At the isotropic Eliashberg theory in PBEsol level, anti-CdI2-type Ti2O in P-3m1 shows an isotropic Eliashberg T$_{c}$ of 0.0 K.